First-principles data

Na2OsCl6 (space group R-3, rhombohedral), -1.5% biaxial strain in the (0001) plane / r²SCAN+rVV10 / total magnetic moment per atom: 0.22 Bohr magnetons per atom
Fe2Pd7 (space group P-62m), on the lattice of Fe2Ni7 / DFT (PBEsol) / total magnetic moment per atom: 0.86 Bohr magnetons per atom
TmNiGe (space group P6_3/mmc, hexagonal), on the lattice of TmAuGe / DFT (PBEsol) / total magnetic moment per atom: 0.48 Bohr magnetons per atom
CrTi2Te4 (space group C2/m), spins up-up-down / DFT (r2SCAN) / total magnetic moment per atom: 0.10 Bohr magnetons per atom
FeGe2F6 (space group P-1) / DFT (r2SCAN) / total magnetic moment per atom: 0.44 Bohr magnetons per atom
LiMnAsO (space group Pmma, orthorhombic) / DFT (r2SCAN) / total magnetic moment per atom: 0.00 Bohr magnetons per atom
MnFe5Ga4 (space group P4/mmm, tetragonal), +2.25% shear strain between [100] and [001] / hybrid DFT (HSE06) (remark: doubtful: it relaxed to a cell whose proportions differ from the given one's by over 8%) / total magnetic moment per atom: 1.81 Bohr magnetons per atom
V2Sn3S6Se4 (space group P3m1, trigonal) / rev-vdW-DF2 / total magnetic moment per atom: 0.14 Bohr magnetons per atom
TmAgSe2 (space group P-42_1m, tetragonal) / HSE12 / total magnetic moment per atom: 0.50 Bohr magnetons per atom
BaSrCrSnO6 (space group F-43m, cubic), +3% biaxial strain in the (001) plane / LAK / total magnetic moment per atom: 0.20 Bohr magnetons per atom
Pb3MnBi2O9 (space group P-3m1), on the lattice of Ba3MnBi2O9 / DFT (r2SCAN) / total magnetic moment per atom: 0.22 Bohr magnetons per atom
Hf3VNi4 (space group P4/mmm, tetragonal) / DFT-LDA / total magnetic moment per atom: 0.00 Bohr magnetons per atom
Y2CoNi4Si3 (space group P-4m2, tetragonal) / DFT (PBEsol) (remark: doubtful) / total magnetic moment per atom: 0.21 Bohr magnetons per atom
CoRh (space group Pnma, orthorhombic), on the lattice of CoNi / hybrid DFT (HSE06) (remark: doubtful: it relaxed to a cell whose proportions differ from the given one's by over 8%) / total magnetic moment per atom: 1.56 Bohr magnetons per atom
CrMn2Co (space group Fm-3m) / WC (remark: doubtful) / total magnetic moment per atom: 1.22 Bohr magnetons per atom
hexagonal gadolinium oxide (space group P-3m1, trigonal), +0.8% biaxial strain in the (11-20) plane / DFT (r2SCAN) / total magnetic moment per atom: 2.80 Bohr magnetons per atom
Ti4CrN4 (space group I4/m, tetragonal) / r²SCAN+rVV10 / total magnetic moment per atom: 0.14 Bohr magnetons per atom
CrMnAs (space group P4/nmm, tetragonal) / revTPSS (remark: doubtful) / total magnetic moment per atom: 0.61 Bohr magnetons per atom
GdBi2O4Cl (space group P4/mmm) / TASK / total magnetic moment per atom: 0.88 Bohr magnetons per atom
Fe3Ir2PdNi6 (space group Pmm2, orthorhombic), +1.2% biaxial strain in the (001) plane / DFT (r2SCAN) / total magnetic moment per atom: 1.25 Bohr magnetons per atom
FePdPt2Ni4 (space group P-4m2, tetragonal) / PBEsol+SOC / total magnetic moment per atom: 0.80 Bohr magnetons per atom
PuIr3B2 (space group P6/mmm, hexagonal), +1.6% biaxial strain in the (0001) plane / HSE12s / total magnetic moment per atom: 0.92 Bohr magnetons per atom
Mn2AlGaGe2 (space group Imma, orthorhombic), spins ferromagnetic / AM05 / total magnetic moment per atom: 0.55 Bohr magnetons per atom
RuPtPdCu (space group F-43m), on the lattice of FePtPdCu / r²SCAN+rVV10 / total magnetic moment per atom: 0.70 Bohr magnetons per atom